First-principles data

monoclinic Cu2CdGeTe2S2(10-1) slab (C2, #5)
functional: DFT-r2SCAN
specific surface energy: 0.40 J m⁻²

cubic LiIn2GaF6 (lithium indium gallium fluoride) (Fm-3m, #225), (100) surface plane
functional: DFT-r2SCAN
specific surface energy: 0.25 J m⁻²

tetragonal Cs3TlCu4Ge4Se12(110) slab (P4cc, #103)
functional: DFT-r2SCAN
specific surface energy: 0.20 J m⁻²

tetragonal ZnBeO2 (zinc beryllium oxide) (I-42d, #122), (102) surface plane
functional: DFT-r2SCAN
specific surface energy: 1.31 J m⁻²

Fe3Co2Ir3 (R-3m), (11-20) surface
functional: DFT-r2SCAN
specific surface energy: 2.36 J m⁻²

monoclinic Ag2NOF7(112) slab (C2, #5)
functional: r2SCAN+rVV10
specific surface energy: 0.20 J m⁻²

orthorhombic ZrSn2Se4 (zirconium tin selenide) (Pbam, #55), (010) surface plane
functional: DFT-r2SCAN
specific surface energy: 0.08 J m⁻²

orthorhombic Hf-Nb-Al compound Hf2NbAl(010) slab (Cmcm, #63)
functional: DFT-r2SCAN
specific surface energy: 2.09 J m⁻²

1T-GeTe2(10-11) slab (P-3m1, #164)
functional: r2SCAN+D4
specific surface energy: 0.21 J m⁻²

triclinic K2PrSbS4(001) slab (P-1, #2)
functional: r2SCAN+rVV10
specific surface energy: 0.45 J m⁻²

monoclinic ZrTe2Br5(11-1) slab (C2/m, #12)
functional: r2SCAN+rVV10
specific surface energy: 0.15 J m⁻²

NaCa3Gd4Ti3Ta4NbO28 (P1), (01-1) surface
functional: DFT-r2SCAN
specific surface energy: 1.35 J m⁻²